Computed values

Crystal  Symmetry  Functional  Average distance from P to its 6 nearest neighbors [angstrom]  Average distance from As to its 6 nearest neighbors [angstrom]
Nb2AsP  Pc  PBEsol  2.557  2.574